Calculated properties

1. WCl₅ on clean Cu(100), intact molecule, surface coverage 0.99 nm^-2: vdW-DF2 d_min(Cl_ads-Cu_surf) 2.43 angstrom